formula	space group	system	theory	remark	energy relative to the I4/m structure [meV/atom]
vanadium dioxide	Fm-3m	-	GGA-PBE	doubtful	275.9
niobium pentachloride	Cmcm	-	PET-OMat-S (machine-learned potential)	doubtful: it includes the strain energy of another functional's geometry	324.1
tin(IV) sulfide	P63/mmc	-	PBEsol+D3(BJ)	doubtful: it includes the strain energy of another functional's geometry	106.9
cubic PTO	-	started as Pm-3m	GGA-PBE	-	42.08
cubic perovskite PZO	-	-	GGA-PBE	doubtful: it includes the strain energy of another functional's geometry	14.95
nickel dioxide	R-3m	started as R-3m	PET-MAD-S 1.6 (machine-learned potential)	doubtful: it includes the strain energy of another functional's geometry	-55.62
Sr2CdWO6	Pmmn	-	r²SCAN	-	51.50